DFT results

DFT (r2SCAN) predicts that the (0001) surface plane of DyPtAs (P6$_{3}$/mmc) has a surface energy of 1.4 J/m2.
the RPA on formation and cohesion (on r2SCAN's orbitals) gives CaMn$_{2}$F$_{6}$ (P4$_{2}$/mnm) (remark: from α-Mn and F2 molecules) a formation energy by the RPA of -3.31 eV per atom.
r2SCAN+rVV10 predicts that Ba$_{6}$AgIn$_{3}$ (P2$_{1}$/m) has an elongation of the equilibrium shape of 1.04, a flatness of the equilibrium shape of 1.045, a share of the equilibrium shape on its main form of face of 18 %, a mean surface energy of the equilibrium shape of 0.55 J/m², a formation energy of a 5 nm particle of -0.228 eV per atom and a sphericity of the equilibrium shape of 0.96.
DFT (r2SCAN) gives the (113) surface plane of TiTa$_{3}$Si$_{2}$ (Fmm2) a surface energy of 2.7 J/m2.
the study of doping limits (r2SCAN+rVV10, against HSE06's band edges) gives Sr$_{3}$Sb$_{4}$ (Fdd2) a n-type doping limit below the conduction-band bottom of -0.71 eV, a p-type doping limit above the valence-band top of -0.27 eV and a higher doping limit of -0.27 eV.
DFT (r2SCAN) gives TiMo$_{5}$ (C2/m) a bulk modulus of 244 GPa.
DFT (r2SCAN) gives Pr$_{7}$ScNb$_{8}$O$_{32}$ (C2) (remark: 4f moments left out) a magnetic moment of 0.0 μB/atom.
DFT (r2SCAN) predicts that the (100) surface plane of NiGeSb (P2$_{1}$/c) (different cut, spin-unpolarized) has a surface energy of 0.9 J/m2.